Calculated properties

Task: estimate the HSE06 hybrid DFT result for rhombohedral ordered PbS0.25Se0.5Te0.25 [R3m] (R3m ordering, 10% unlike pairs).
Answer: total energy with respect to the R3m configuration with 20% unlike-atom pairs 0.506 meV/atom

Q: What does HSE06 hybrid DFT give for rhombohedral ordered Mg0.5Hg0.25Zn0.25S [R3m] (R3m ordering, 10% unlike pairs)?
A: The total energy with respect to the R3m configuration with 20% unlike-atom pairs is -0.046 meV/atom.

Task: estimate the DFT-LDA result for rhombohedral ordered Mg0.25Cd0.25Hg0.5Se [R3m] (R3m ordering, 10% unlike pairs) (remark: doubtful: it includes the strain energy of another functional's geometry).
Answer: total energy with respect to the R3m configuration with 20% unlike-atom pairs -1.550 meV/atom

Task: estimate the PET-MAD-S 1.6 (machine-learned potential) result for Ge4S2SeTe [R3m] (R3m order with 30% unlike pairs).
Answer: total energy with respect to the R3m configuration with 20% unlike-atom pairs 0.812 meV/atom

Task: estimate the PET-OMAD-S (machine-learned potential) result for rhombohedral Al2 B2 Ga1 Sb5 [R3m] (R3m ordering, 30% unlike pairs).
Answer: total energy with respect to the R3m configuration with 20% unlike-atom pairs 2.025 meV/atom

Q: What does r2SCAN meta-GGA give for rhombohedral ordered Sc0.2In0.4Al0.4N [R3m] (R3m ordering, 10% unlike pairs)?
A: The total energy with respect to the R3m configuration with 20% unlike-atom pairs is -3.428 meV/atom.

Q: What does HSE06 hybrid DFT give for rhombohedral ordered Cd0.4Hg0.2Zn0.4Te [R3m] (R3m ordering, 40% unlike pairs) (remark: doubtful: it includes the strain energy of another functional's geometry)?
A: The total energy with respect to the R3m configuration with 20% unlike-atom pairs is -0.670 meV/atom.

Q: What does CHGNet 0.3.0 (machine-learned potential) give for MgBe2Zn2S5 [R3m] (R3m order with 30% unlike pairs)?
A: The total energy with respect to the R3m configuration with 20% unlike-atom pairs is -2.810 meV/atom.